crystal & symmetry & functional & c-axis unscreened plasma energy [eV] & ⟨ρλ⟩ (orientational average) [10⁻¹⁶ Ω m²] & basal-plane resistivity scaling figure of merit (ρ_0λ) [10⁻¹⁶ Ω m²] & product of resistivity and electron mean free path along the c direction [10⁻¹⁶ Ω m²] \\
\hline
tetragonal Fe₂CoNi & I4̄m2 & PBEsol & 5.515 & 8.084 & 8.130 & 7.993 \\